compound; theory; remark; result
amorphous Al23.9Mg13.8Si4.2O58.1; r²SCAN+rVV10; a learned potential made the glass; "optical relative permittivity ε_opt 2.74; ε(0) 8.52"
amorphous Fe48B30Co22; r2SCAN; "a learned potential made the glass; this method failed its lab check"; lattice thermal conductivity at 300 K 0.92 W/m-K
amorphous silicon-antimony-tellurium-sulfur (8 at.% Si, 16 at.% Sb, 54.7 at.% Te and 21.3 at.% S); a learned potential; -; "density 4.918 g/cm^3; number density 30.107 atoms/nm³; mean number of nearest neighbours per atom 2.726"
amorphous ITZO (Sn:Zn:In = 58:30:12); r2SCAN; a learned potential made the glass; εs 15.687